Calculated properties

crystal  symmetry  functional  remark  formation energy [eV per atom]
HfSTe  P-6m2  DFT (PBEsol)  doubtful: it includes the strain energy of another functional's geometry  -1.01
C7Mo2Si2Ti3  R3m  r²SCAN+rVV10  -  -0.05
Cd3Mg3S5Se  P3m1  vdW-DF3-opt2  doubtful: it includes the strain energy of another functional's geometry  -1.09
CoCrMnSi  F-43m  SevenNet-0 (machine-learned potential)  -  -0.36